DFT results

Within r2SCAN meta-GGA, La<sub>7</sub>Co<sub>2</sub>Ag<sub>2</sub> (space group Imm2) is found to have a DOS at the Fermi level of 0.99 per eV per atom.
NbSeSCl2 (space group P-1) was studied in r2SCAN+rVV10, where its mean atoms-in-molecules (AIM) basin volume for Nb equals 12.2 Å³, its mean atoms-in-molecules (AIM) basin volume for Se equals 27.2 Å³, its mean atoms-in-molecules (AIM) basin volume for S equals 22.6 Å³ and its mean atoms-in-molecules (AIM) basin volume for Cl equals 26.3 Å³.
KCrS<sub>3</sub> (space group Immm) was studied in r2SCAN+rVV10, where its formation energy per atom equals -0.85 eV atom⁻¹.
SrLaFeSnO<sub>6</sub> (space group Pc) was studied in r2SCAN+U, where its VB1–VB2 splitting in the spin channel of the VBM equals 0.00 eV.
TeSe (space group Cmcm) was studied in r2SCAN+rVV10, where its formation energy per atom equals 0.11 eV atom⁻¹.
ZrNbMo<sub>2</sub> (space group P4/mmm) was studied in r2SCAN meta-GGA, where its mean atoms-in-molecules (AIM) basin volume for Zr equals 14.6 Å³, its mean atoms-in-molecules (AIM) basin volume for Nb equals 15.4 Å³ and its mean atoms-in-molecules (AIM) basin volume for Mo equals 20.2 Å³.
ZrNb<sub>5</sub> (space group Cmmm) was studied in r2SCAN meta-GGA, where its CIE L* equals 78, its a* equals 4, its b* value equals 0.00 and its colour coordinate C* (CIELAB) equals 4.
Sc<sub>6</sub>NiSe<sub>2</sub> (space group P-62m) was studied in r2SCAN meta-GGA, where its ω<sub>p</sub> equals 2.21 eV, its √⟨v_F²⟩ equals 1.90 ×10⁵ m/s, its λ × ρ<sub>0</sub> equals 21.9 ×10⁻¹⁶ Ω m², its plasma frequency along the direction where it is lowest equals 1.38 eV, its plasma frequency along the direction where it is highest equals 3.29 eV and its ρλ product along the best axis equals 10.7 ×10⁻¹⁶ Ω m².
Within r2SCAN meta-GGA, Fr<sub>2</sub>AlTe<sub>3</sub>O<sub>12</sub> (space group R-3m) is found to have a magnetization M of 0.06 μB/atom.
MgAg<sub>3</sub>Al<sub>2</sub> (space group P6<sub>3</sub>/mmc) was studied in r2SCAN meta-GGA, where its reflectivity for light of wavelength 450 nm equals 74 %, its reflectivity for light of wavelength 550 nm equals 70 %, its reflectivity for light of wavelength 633 nm equals 71 % and its reflectivity for light of wavelength 650 nm equals 71 %.
Sr<sub>2</sub>Ag<sub>3</sub>In<sub>6</sub> (space group P-62m) was studied in r2SCAN meta-GGA, where its imaginary part of the dielectric constant due to interband transitions at 0.5 eV equals 46, its imaginary part of the dielectric constant due to interband transitions at 0.75 eV equals 71, its imaginary part of the dielectric constant due to interband transitions at 1 eV equals 58, its imaginary part of the dielectric constant due to interband transitions at 1.25 eV equals 40, its imaginary part of the dielectric constant due to interband transitions at 1.5 eV equals 20 and its imaginary part of the dielectric constant due to interband transitions at 2 eV equals 21.
Within r2SCAN + SOC, Rb2HfF6 (space group P42/mnm) is found to have a r2SCAN-calculated gap including spin-orbit effects of 7.52 eV.
Within r2SCAN+rVV10, CrV<sub>2</sub>Te<sub>6</sub> (space group C2/m) is found to have a mean atoms-in-molecules (AIM) basin volume for Cr of 11.8 Å³, a mean atoms-in-molecules (AIM) basin volume for V of 11.4 Å³ and a mean atoms-in-molecules (AIM) basin volume for Te of 33.9 Å³.
Within r2SCAN+rVV10 shifted to the HSE06 gap, BaAg<sub>2</sub>GeSeS<sub>3</sub> (space group Cm) is found to have a static refractive index n(0) of 2.48, a high-frequency dielectric constant ε<sub>∞</sub> of 6.17, a n(589 nm) of 2.66, a static electronic birefringence of 0.208, a birefringence (λ = 589 nm) of 0.263 and a direct absorption edge (α = 1 μm⁻¹) of 2.69 eV.
Within r2SCAN + SOC, C6H2N3O7Tl (space group P21/c) is found to have a r2SCAN-calculated gap including spin-orbit effects of 2.08 eV.
Within r2SCAN meta-GGA, ScHfCu<sub>10</sub> (space group Pmmm) is found to have a formation energy per atom of -0.08 eV atom⁻¹.